Formula  System  Method  Remark  Result
the aqueous equilibrium [Fe(NH3)5(H2O)]²⁺ + NH3 ⇌ [Fe(NH3)6]²⁺ + H2O  -  ωB97M-V/SMD//B3LYP-D4 with 12 explicit outer waters  this method missed its lab check; the method's mean absolute error on like measurements is 1.8 log units  log10 of the association constant at 25 °C 2.7; standard Gibbs free energy of reaction at 25 °C -15.6 kJ mol⁻¹
reaction [Y(H₂O)₈]³⁺ + SO₄²⁻ ⇌ [Y(SO₄)(H₂O)₇]⁺ + H₂O in aqueous solution  ligand, in any protonation state: sulfate  r2SCAN-D4/SMD//B3LYP-D4 with 12 explicit outer waters  the same calculation in ωB97M-V/SMD missed its lab check; the method's mean absolute error on like measurements is 1.9 log units  log10 of the association constant at 25 °C 6.3
equilibrium [PtCl₂(H₂O)₂](aq) + Cl⁻(aq) ⇌ [PtCl₃(H₂O)]⁻(aq) + H₂O  -  ωB97M-V/C-PCM//B3LYP-D4 with no outer waters  the same calculation in ωB97M-V/SMD missed its lab check  log10 of the association constant at 25 °C 9.7
aqueous complex formation ([Fe(H₃SiO₄)(H₂O)₅]^2+ + H₃SiO₄^- = [Fe(H₃SiO₄)₂(H₂O)₄]^+ + H₂O)  ligand, in any protonation state: silicate  r2SCAN-D4/SMD//B3LYP-D4 with no outer waters  the same calculation in ωB97M-V/SMD missed its lab check; the method's mean absolute error on like measurements is 8.8 log units  log10 of the association constant at 25 °C 18.2
aqueous-phase ligand substitution step [Co(C₃H₄N₂)(H₂O)₅]²⁺ + C₃H₄N₂ ⇄ [Co(C₃H₄N₂)₂(H₂O)₄]²⁺ + H₂O  ligand, in any protonation state: imidazole  ωB97M-V/SMD//B3LYP-D4 with no outer waters  this method missed its lab check; the method's mean absolute error on like measurements is 8.1 log units  log10 of the association constant at 25 °C 3.5; standard Gibbs free energy of reaction at 25 °C -20.1 kJ mol⁻¹
the aqueous equilibrium [Pb(HO2)(H2O)4]⁺ + HO2⁻ ⇌ [Pb(HO2)(H2O2)(OH)] + 3 H2O  ligand, in any protonation state: peroxide  ωB97M-V/C-PCM//B3LYP-D4 with no outer waters  the same calculation in ωB97M-V/SMD missed its lab check  log10 of the association constant at 25 °C 15.4
the aqueous equilibrium [Zn(H2O)6]²⁺ + C3H3NS ⇌ [Zn(C3H3NS)(H2O)5]²⁺ + H2O  ligand, in any protonation state: thiazole  DLPNO-CCSD(T)/CBS//B3LYP-D4 plus ωB97M-V/SMD solvation with no outer waters  the same calculation in ωB97M-V/SMD missed its lab check; the method's mean absolute error on like measurements is 9.5 log units  log10 of the association constant at 25 °C 0.8
[Co(H₂O)₆]^3+ + C₂H₆O₇P₂^2- = [Co(C₂H₆O₇P₂)(H₂O)₄]^+ + 2 H₂O (aqueous)  ligand, in any protonation state: 1-hydroxyethane-1,1-diphosphonate  PBE0-D3(BJ)/SMD//B3LYP-D4 with no outer waters  the same calculation in ωB97M-V/SMD missed its lab check; the method's mean absolute error on like measurements is 8.8 log units  log10 of the association constant at 25 °C 29.1